harmonic transition-state theory on RPBE//rev-vdW-DF2 run on the reaction Si2H6* → 2 SiH3* on Si-terminated tetragonal WSi2(112) precovered with 4.0 N(CH3)2 per nm², 1.24 nm² cell (remark: DFT didn't follow the whole path; the reactant is unbound in this method, so this means little) finished: log₁₀ of the forward rate constant kf (s⁻¹) at 200 °C = -14.5, log₁₀ of the forward rate constant kf (s⁻¹) at 300 °C = -10.2, log₁₀ of the forward rate constant kf (s⁻¹) at 400 °C = -7.1
r2SCAN on HSE06 geometries run on monoclinic ZrO2, F atom occupying an O lattice site next to a Nb atom occupying a Zr lattice site, charge +1, spin 1/2, on the O site with 3 Zr at a mean 2.09 Å, about C1 symmetry finished: total spin-up minus spin-down population of the F atoms = 0.03 electrons, total spin-up minus spin-down population of the Nb atoms = 0.76 electrons, total spin-up minus spin-down population of the O atoms = 0.16 electrons, total spin-up minus spin-down population of the Zr atoms = 0.05 electrons
r²SCAN run on amorphous In-Ga-Zn oxide (In:Ga:Zn = 1:1:4), Zn atom (bonded to 5 O; to 4 O without the defect; 2.94 Å from the defect) at interstitial H (charge -1; as a hydroxyl; nearest metals Zn at 2.3 Å, Zn at 2.5 Å, Zn at 2.5 Å, Zn at 2.6 Å and Ga at 2.9 Å) (remark: such values missed their lab check; a learned potential made the glass; it may ionize in a larger cell; metals trap two of the electrons, and in HSE06 such forms are almost never as stable as charge +1; includes a lasting rearrangement of the glass) finished: ⁶⁷Zn quadrupole coupling constant (C_Q) = -15.2 MHz, quadrupole asymmetry parameter η = 0.34
rev-vdW-DF2 run on bare Si(001)-2×1, band of the scissor of GeH2 bonded to two Ge (mixed with the scissor of GeH2 bonded to Ge; one mode per cell) at the reacting site after the step Ge2H6(g) → Ge2H5* + H* (at neighbouring atoms of two dimers in one row (bare Si and bare Ge)), 2.4 nm² cell (remark: not checked against measurements; the product may have lower forms) finished: infrared intensity I⊥ (per cell, field perpendicular to the surface plane) = 41 km/mol
PBEsol on HSE06 geometries run on 2H-AlN, Be atom occupying an Al lattice site next to a Ca atom occupying an Al lattice site, charge -1, spin 1/2, about C1 symmetry finished: total spin-up minus spin-down population of the Al atoms = 0.02 electrons, total spin-up minus spin-down population of the Be atoms = 0.00 electrons, total spin-up minus spin-down population of the Ca atoms = 0.05 electrons, total spin-up minus spin-down population of the N atoms = 0.93 electrons
rev-vdW-DF2 run on reaction Ti(CH3)2Cp2* → Ti(CH2)(CH3)Cp2* + H* on N/Ti-terminated TiN(100) (remark: this method puts whole depositions too far uphill) finished: reaction energy with each species adsorbed separately = 0.97 eV
HSE06 (relaxed in HSE06) run on H at an interstitial site in amorphous In-Si oxide (In:Si = 14:1 at. ratio), mean over sites (remark: a learned potential made the glass; not checked against measurements; in r2SCAN it would probably ionise first at some sites) finished: smallest activation energy for an elementary H jump between metal cations, charge state -1 = 0.82 eV
PBE0-D3(BJ)/SMD//B3LYP-D4 run on the aqueous cleavage of the Si-C bond of Si(OH)2-CH2 in the ring Si(OH)2CH2(SiH2CH2) (a cluster model of SiC or SiCO) by HF, 3 further explicit waters, etchant at 1 mol/L, associative path (remark: this method missed its lab check) finished: Gibbs free energy of activation ΔG‡ at 25 °C for the greatest climb from the reactants or any previously reached minimum = 95.2 kJ/mol, log10 of the per-bond transition state theory rate in s⁻¹ at 25 °C in 1 M etchant = -3.9
G0W0@r2SCAN + r2SCAN relaxation energies run on Si2CN4 (space group Aea2), Y on C's site (remark: less sure for a partly filled d or f shell; the host's gap may be too narrow; not converged with the cell's size; not checked against measurements) finished: E(0/-) - E_VBM = 3.19 eV
r2SCAN with semicore states run on amorphous In-Ga-O with In:Ga = 3:1, O atom (bonded to 3 In and 1 Ga at 1.92 to 2.49 Å), defect-free, quenched sample 8 (remark: such values missed their lab check; a learned potential made the glass) finished: electric quadrupole coupling constant C_Q of the O-17 nucleus = 2.69 MHz
PW6B95-D3(BJ)//ωB97X-D3(BJ) run on reaction of SiF(CH3)2(N(CH3)2) with HF in the gas phase to give SiF2(CH3)(N(CH3)2) and CH4 (remark: the same calculation in ωB97M-V missed its lab check on activation energies) finished: H(TS) − H(separated reactants) at 298 K on the singlet (S = 0) surface = 114.2 kJ/mol
ωB97M-V//ωB97X-D3(BJ) run on the gas-phase reaction Hf(CH3O)3Cp + SiH(NH2)3 → HfH(CH3O)2Cp + Si(NH2)3(OCH3), second reactant: a molecular model of a hydride on nitride; surface modeled: silicon nitride (remark: not checked against measurements) finished: ΔrG(200 °C, 1 bar) = 26.6 kJ/mol, ΔrG(300 °C, 1 bar) = 25.8 kJ/mol, ΔrG(400 °C, 1 bar) = 24.8 kJ/mol
r2SCAN+rVV10 + spin-orbit coupling run on F_S in free-standing puckered monolayer SnS (remark: such values missed their lab check) finished: E(-/2-) - E_VBM = 2.26 eV, E_CBM - E(-/2-) = -0.48 eV, vacuum-referenced (-1/-2) charge transition level = -2.70 eV, E(+/-) - E_VBM = 1.29 eV, E_CBM - E(+/-) = 0.49 eV, vacuum-referenced (+1/-1) charge transition level = -3.67 eV
HSE run on baddeleyite-type HfO2, Sc atom occupying a Hf lattice site next to a Ta atom occupying a Hf lattice site, charge +1, spin 1/2, about C1 symmetry, nucleus: Ta with 7 O at 1.94 to 2.23 Å, part of the defect, 5.35 Å from the atom with the most spin (remark: transition-metal guests' couplings missed their lab check; the PAW potential made test molecules' isotropic parts too large; the isotropic part lacks core polarization; in a test radical the isotropic part was over 25% off the all-electron value) finished: smallest-magnitude principal value of the ¹⁸¹Ta hyperfine coupling tensor = -0.07 MHz, ¹⁸¹Ta principal hyperfine constant of second-largest magnitude = -0.20 MHz, tantalum-181 principal hyperfine parameter of greatest magnitude = -0.22 MHz
HISS run on V_O + S near the interface of a-HfO2 on a-SiO2, 1.2 Å into the amorphous HfO2 from interface 1 (remark: one site in one model; a nearby site is lower; a lower state of another sort isn't counted; a lower structure may be missing; includes a wider rearrangement of the stack; not checked against measurements) finished: passivation ΔE (exothermic negative) for atom exchange with orthorhombic S8, Fermi level at mid-gap in amorphous HfO2 = -0.92 eV, passivation reaction energy using H2S as the source and giving off H2 (negative for exothermic), with EF at mid-gap of amorphous HfO2 = -0.42 eV
RPBE run on Al3Zr (space group I4/mmm), O at an interstitial site next to a Zr vacancy, D023 structure (remark: not checked against measurements) finished: formation energy relative to the most stable O site in the extreme Al-rich limit, where a native defect has zero formation energy = 0.00 eV, formation energy relative to the most stable O site in the extreme Zr-rich limit, where a native defect has zero formation energy = 1.69 eV, formation energy relative to the most stable O site, at the midpoint of the chemical potential range = 0.46 eV